First-principles data

Q: What does DFT (r2SCAN) give for Sc2MgZn8 (space group Immm)?
A: The volume is 16.6 Å³/atom.

Task: estimate the DFT (r2SCAN) result for orthorhombic intermetallic ScMg2 (space group Cmcm, no. 63).
Answer: volume 23.2 Å³/atom